DFT results

formula; symmetry; system; functional; remark; result; observed
LiZnPS₄ (lithium zinc thiophosphate); I4̄, No. 82; neutral antisite zinc on the phosphorus sublattice (Zn_P), 35-atom supercell; LDA; doubtful: the moment doesn't fit the electron count, so bands are partly filled on this k-mesh; "net spin magnetisation per cell 2.587 μ_B; max. atomic spin moment m_s 0.403 μ_B"; -
ordered In₀.₅Ga₀.₅As(112̄0); P3m1, No. 156; 8.4 Å thick film; r²SCAN+D4; -; theoretical direct band gap 1.438 eV; bulk In0.5Ga0.5As (alloy, F-43m): band gap 0.81 eV